First-principles data

DFT-r2SCAN predicts that VRh in #63 (remark: doubtful) has an electron-phonon coupling constant λ of 0.320 and an electrons' mean free path at 300 K of 11.82 nm.
DFT-r2SCAN predicts that LuAu4In in Cmmm has an electron-phonon coupling constant λ of 0.408 and an electrons' mean free path at 300 K of 9.193 nm.
DFT-PBEsol predicts that WC-type NbN (-3% equibiaxial strain in (10-10), other strain components zero) has an electron-phonon coupling constant λ of 0.112 and an electrons' mean free path at 300 K of 22.75 nm. When unstrained NbN (phase not stated) is measured, the electron–phonon coupling constant is 0.95 (femtosecond pump-probe reflectivity).
DFT-r2SCAN gives ordered Zr0.75Hf0.25Si in #6 an electron-phonon coupling constant λ of 0.151 and an electrons' mean free path at 300 K of 16.78 nm.
DFT-r2SCAN predicts that fcc Au has an electron-phonon coupling constant λ of 0.210 and an electrons' mean free path at 300 K of 30.73 nm. As measured, Au (Fm-3m) has an electron–phonon coupling constant of 0.13 (femtosecond pump-probe reflectivity).
DFT-r2SCAN predicts that Mo in Im-3m (+1.6% biaxial strain in the (110) plane) has an electron-phonon coupling constant λ of 0.435 and an electrons' mean free path at 300 K of 12.54 nm. As measured, Mo (bcc, Im-3m) has an electron–phonon coupling constant of 0.41 (by McMillan's formula, Coulomb pseudopotential taken as 0.13).
DFT-r2SCAN gives CaCu2 in #74 an electron-phonon coupling constant λ of 0.206 and an electrons' mean free path at 300 K of 15.90 nm.
DFT-PBEsol predicts that AuSn2 in #58 has an electron-phonon coupling constant λ of 0.529 and an electrons' mean free path at 300 K of 10.83 nm.
DFT-r2SCAN gives ordered Zr0.5Ti1.5C in #6 an electron-phonon coupling constant λ of 0.390 and an electrons' mean free path at 300 K of 4.416 nm.
DFT-PBEsol predicts that W3Ti in Fm-3m has an electron-phonon coupling constant λ of 0.343 and an electrons' mean free path at 300 K of 10.29 nm.
DFT-r2SCAN gives Hf2CN in #51 an electron-phonon coupling constant λ of 0.994 and an electrons' mean free path at 300 K of 3.641 nm.
DFT-PBEsol predicts that HfTa3CN3 in #221 (remark: doubtful) has an electron-phonon coupling constant λ of 2.083 and an electrons' mean free path at 300 K of 1.805 nm.
DFT-PBEsol gives fcc Pt an electron-phonon coupling constant λ of 0.524 and an electrons' mean free path at 300 K of 5.992 nm. Measurements on Pt (Fm-3m) find an electron–phonon coupling constant of 0.6 (empirical, from tunnelling, Tc and specific heat).
DFT-PBEsol predicts that BaCu in #63 has an electron-phonon coupling constant λ of 0.331 and an electrons' mean free path at 300 K of 6.450 nm.
DFT-r2SCAN gives LaZnGe in #74 an electron-phonon coupling constant λ of 0.490 and an electrons' mean free path at 300 K of 4.099 nm.
DFT-PBEsol gives Ba2ZnSbO6 in #225 (with the lattice vectors of Ba2MgSbO6) (remark: doubtful) an electron-phonon coupling constant λ of 0.400 and an electrons' mean free path at 300 K of 1.916 nm.